{"formula": "RuNiSi4", "sg": "P4/mmm, no. 123", "xc": "DFT (PBE)", "density of states within about 0.4 eV of the Fermi energy [states/eV per atom]": 0.337}
{"formula": "tantalum pentoxide", "sg": "Pmmn, no. 59", "case": "N substitutional on O (site 3 of 3), with 10% nitrogen", "xc": "DFT (PBE)", "remark": "doubtful: the moment doesn't fit the electron count, so bands are partly filled on this k-mesh", "M_tot per cell [μ_B]": 0.714, "largest local spin magnetic moment μ_spin [μ_B]": 0.369}
{"formula": "TiWO5", "sg": "Pmn21", "case": "(100) surface, 5.7 Å film", "xc": "DFT (PBE)", "ionization potential [eV]": 7.09}
{"formula": "Si5CGe4 (100)", "sg": "Imm2, no. 44", "case": "7.5 Å slab", "xc": "DFT (PBEsol)", "surface energy per unit area [J/m2]": 1.12}
{"formula": "SnGeSiN4", "sg": "Pm, no. 6", "case": "Bi substitutional on Ge (site 1 of 2), on 1 of 4 sublattice sites", "xc": "DFT (r2SCAN)", "M_tot per cell [μ_B]": 0.926, "largest local spin magnetic moment μ_spin [μ_B]": 0.174}
{"formula": "Cd2PCl (11-20)", "sg": "P3m1, no. 156", "case": "6.4 Å slab", "xc": "DFT (PBEsol)", "ionization potential [eV]": 5.43}
{"formula": "Ga3N2As", "sg": "Imm2", "case": "(100) surface, 3.4 Å film", "xc": "DFT (LDA)", "ionization potential [eV]": 5.75}
{"formula": "Pt3Mg2O8", "sg": "R-3m, no. 166", "xc": "DFT (PBEsol)", "lowest zone-center optical phonon frequency (negative if imaginary) [cm^-1]": 134.2, "relative permittivity εr (electronic contribution, averaged over directions)": 5.869, "polarization-averaged long-wavelength refractive index": 2.423}
{"formula": "Li2Cs2Br3Cl", "sg": "P4mm, no. 99", "xc": "DFT (PBE)", "formation energy from the elements [eV/atom]": -1.80}
{"formula": "2H-molybdenum diselenide", "sg": "P6_3/mmc, no. 194", "case": "Bi substitutional on Mo, on 1 of 8 sublattice sites", "xc": "GFN1-xTB (tight binding)", "remark": "doubtful: it relaxed to a cell whose proportions differ from the given one's by over 8%", "theoretical highest occupied to lowest unoccupied eigenvalue gap [eV]": 0.000}
{"formula": "Hg2PBr (11-20)", "sg": "R3m, no. 160", "case": "8.6 Å slab", "xc": "DFT (PBE)", "ionization potential [eV]": 5.27}
{"formula": "Zn2CuIrSc4", "sg": "R-3m, no. 166", "xc": "DFT (r2SCAN)", "remark": "doubtful: the average over energy may be far from the value at the Fermi level itself, and can even change the other way", "density of states within about 0.4 eV of the Fermi energy [states/eV per atom]": 0.570}
{"formula": "Ga5P3As2", "sg": "R3m, no. 160", "xc": "DFT (PBE)", "electron effective mass [m_e]": 0.06}
{"formula": "bcc iron", "case": "substitutional Ag, on 1 of 32 sublattice sites", "xc": "DFT (r2SCAN)", "a [Å]": 2.877, "average distance from the dopant site to its 8 nearest neighbors [Å]": 2.576, "volume change per atom [%]": 1.412}
{"formula": "Ti4HfN5", "sg": "R-3m, no. 166", "case": "neutral Ti antisite on the Hf site, 40-atom host supercell, chemical potentials taken from the elemental phases", "xc": "r2SCAN+SOC", "remark": "doubtful: it includes the strain energy of another functional's geometry", "formation energy E_f [eV]": -0.34}
{"formula": "AlGa2SbAs2 (11-20)", "sg": "P3m1, no. 156", "case": "8.3 Å slab", "xc": "DFT (PBEsol)", "average distance from each atom to its closest neighbor [Å]": 2.481, "slab thickness d between the centres of the outermost atoms [Å]": 7.274, "minimum nearest-neighbour distance [Å]": 2.430}
{"formula": "WSnTe3Se", "sg": "C2/m", "xc": "optB88-vdW", "atomic volume [Å^3/atom]": 32.7}
{"formula": "CuCoTe4 (001)", "sg": "P2_1/c, no. 14", "case": "9.5 Å slab", "xc": "vdW-DF", "theoretical band gap [eV]": 0.00}
{"formula": "Al2CuAg (010)", "sg": "Cm, no. 8", "case": "8.9 Å slab", "xc": "DFT (PBE)", "remark": "doubtful", "density of states within about 0.2 eV of the Fermi energy [states/eV per atom]": 0.303}
{"formula": "IrTe2", "sg": "P-3m1", "case": "sheet, 3 layers", "xc": "DFT (LDA)", "density of states within about 0.2 eV of the Fermi energy [states/eV per atom]": 0.683}
{"formula": "VAlSe2Te2", "sg": "Pm, no. 6", "case": "2D form, 1-layer", "xc": "PBE+D3(BJ)", "cleaving energy [J/m2]": 0.51}
{"formula": "TiWC2 (11-20)", "sg": "R-3m, no. 166", "case": "4.6 Å slab", "xc": "PET-OMat-S (machine-learned potential)", "surface energy per unit area [J/m2]": 2.82}
{"formula": "iron(II) sulfide (001)", "sg": "Pnma, no. 62", "case": "11.1 Å slab", "xc": "DFT (PBE)", "remark": "doubtful", "density of states within about 0.2 eV of the Fermi energy [states/eV per atom]": 0.794}
{"formula": "epsilon-iron monosilicide (001)", "sg": "P2_13, no. 198", "case": "11.2 Å slab", "xc": "MS2", "remark": "doubtful: the average over energy may be far from the value at the Fermi level itself, and can even change the other way", "density of states within about 0.2 eV of the Fermi energy [states/eV per atom]": 0.654}
{"formula": "MoW2Si6 (100)", "sg": "C2/m, no. 12", "case": "11.8 Å slab", "xc": "DFT (PBE)", "surface energy per unit area [J/m2]": 2.43}
{"formula": "BiSnSbTe4", "sg": "R3m, no. 160", "xc": "DFT (LDA)", "theoretical smallest direct gap [eV]": 0.234}
{"formula": "stannous fluoride (111)", "sg": "Fm-3m, no. 225", "case": "10.0 Å slab", "xc": "DFT (PBEsol)", "theoretical band gap [eV]": 2.99}
{"formula": "Mo3Nb2 (100)", "sg": "C2/m, no. 12", "case": "13.0 Å slab", "xc": "DFT (r2SCAN)", "density of states within about 0.2 eV of the Fermi energy [states/eV per atom]": 0.711}
{"formula": "manganese disulfide", "sg": "Pa-3, no. 205", "xc": "DFT (PBE)", "atomic volume [Å^3/atom]": 14.0}
{"formula": "Ni2PSbS2", "sg": "P21", "xc": "DFT (PBEsol)", "density of states within about 0.4 eV of the Fermi energy [states/eV per atom]": 0.501}
{"formula": "GeSi2", "sg": "P-1, no. 2", "xc": "GFN1-xTB (tight binding)", "atomic volume [Å^3/atom]": 22.7}
{"formula": "PtPdNa4As4", "sg": "C2/m, no. 12", "xc": "DFT (PBEsol)", "theoretical band gap [eV]": 0.00}